With r²SCAN+rVV10, we obtain for melt-quenched amorphous As11Se61Te28 (remark: a learned potential made the glass; this method failed its lab check; its conductivities tend to be low) a κAF(100 K) of 0.129 W m-1 K-1, a κAF(150 K) of 0.135 W m-1 K-1, a κAF(200 K) of 0.137 W m-1 K-1, a κAF(250 K) of 0.138 W m-1 K-1, a κAF(400 K) of 0.139 W m-1 K-1 and a κAF(500 K) of 0.139 W m-1 K-1.
With r²SCAN+rVV10, we obtain for melt-quenched amorphous Si0.92B0.08O1.96 (remark: a learned potential made the glass; the cells have voids; this method failed its lab check; its conductivities tend to be low) a κAF(600 K) of 1.12 W m-1 K-1.
With r²SCAN+rVV10, we obtain for melt-quenched amorphous Nb0.63Si0.24La0.13O2.25 (remark: a learned potential made the glass; this method failed its lab check; its conductivities tend to be low) a κAF(600 K) of 0.784 W m-1 K-1.
Calculations on melt-quenched amorphous B0.56H0.44 (1.771 g/cc) with r²SCAN+rVV10 (remark: a learned potential made the glass; the glass is under strong stress; this method failed its lab check; its conductivities tend to be low) yield a κAF(600 K) of 1.09 W m-1 K-1.
Calculations on melt-quenched amorphous Zr0.58Hf0.15Sc0.14Ta0.13O1.995 with r²SCAN+rVV10 (remark: a learned potential made the glass; this method failed its lab check; its conductivities tend to be low) yield a κAF(600 K) of 1.14 W m-1 K-1.
Calculations on melt-quenched amorphous Ta0.59La0.41O2.09 with r²SCAN+rVV10 (remark: a learned potential made the glass; this method failed its lab check; its conductivities tend to be low) yield a κAF(600 K) of 0.787 W m-1 K-1.
Calculations on amorphous Sb20Ge14Se50Te16 with r²SCAN+rVV10 (remark: a learned potential made the glass; this method failed its lab check; its conductivities tend to be low) yield a κAF(100 K) of 0.127 W m-1 K-1, a κAF(150 K) of 0.134 W m-1 K-1, a κAF(200 K) of 0.136 W m-1 K-1, a κAF(250 K) of 0.137 W m-1 K-1, a κAF(400 K) of 0.139 W m-1 K-1 and a κAF(500 K) of 0.139 W m-1 K-1.
Calculations on melt-quenched amorphous Ge32S19Se25Te24 with r²SCAN+rVV10 (remark: a learned potential made the glass; this method failed its lab check; its conductivities tend to be low) yield a κAF(600 K) of 0.139 W m-1 K-1.
With r²SCAN+rVV10, we obtain for amorphous Sc2O3 (remark: a learned potential made the glass; this method failed its lab check; its conductivities tend to be low) a κAF(600 K) of 1.53 W m-1 K-1.
Calculations on melt-quenched amorphous Ga8Si29Te63 with r²SCAN+rVV10 (remark: a learned potential made the glass; this method failed its lab check; its conductivities tend to be low) yield a κAF(600 K) of 0.122 W m-1 K-1.
With r²SCAN+rVV10, we obtain for melt-quenched amorphous Ge17Sb35Se48 (remark: a learned potential made the glass; this method failed its lab check; its conductivities tend to be low) a κAF(600 K) of 0.152 W m-1 K-1.
Calculations on melt-quenched amorphous Si0.67La0.33OxNy (N/(N+O) = 0.39) with r²SCAN+rVV10 (remark: a learned potential made the glass; this method failed its lab check; its conductivities tend to be low) yield a κAF(600 K) of 0.860 W m-1 K-1.